{"formula": "boron nitride", "sg": "F-43m, no. 216", "case": "(Va_N–Va_B) defect complex, charge -1, spin 1/2, about Cs symmetry, nucleus: B with 4 N at 1.51 to 1.59 Å, 1.51 Å from the atom with the most spin", "xc": "r2SCAN on HSE06 geometries", "quadrupole coupling eQVzz/h of ¹¹B [MHz]": 0.52, "net spin on the atom (in its Voronoi cell) [electrons]": -0.009}